We ran HSE06@PBE on Pb2Sr2O3S [Fmm2, orthorhombic] (-0.8% biaxial strain in the (001) plane) and found that its calculated band gap is 1.41 eV.